compound  system  theory  remark  segregation energy from a substitutional site in bulk Cu (negative if bound) [eV]
magnesium at the Σ5 (310)[001] symmetric tilt grain boundary in fcc copper  substitutional at a Cu site 3.3 Å from the GB plane, one solute per 0.81 nm²  DFT (r2SCAN)  this method missed its lab check  0.03